Computed values

HSE predicts that F on the N site complexed with F on the N site in wurtzite gallium nitride (in its lowest form at each charge) (remark: not checked against measurements) has a relaxation volume of the defect with charge 0 of 9.5 Å³, a rate of change of formation energy with (001) in-plane biaxial tensile strain at charge 0 of -217 meV/%, a lowest slope of formation energy vs. tensile strain among defect orientations, uniaxial stress along [100], charge 0 of -131 meV/% and a rate of change of the formation energy with uniaxial-stress tensile strain along [100], q = 0, highest value over orientations of -11 meV/%.